Simulation summary

r2SCAN on HSE06 geometries run on GaAs, As_i, charge 0, spin 1/2, about Cs symmetry, nucleus: As with 4 Ga at 2.44 to 2.48 Å, 3.24 Å from the atom with the most spin, mean of 2 alike finished: ⁷⁵As NQCC = 11.1 MHz, Voronoi spin population of the atom = 0.034 electrons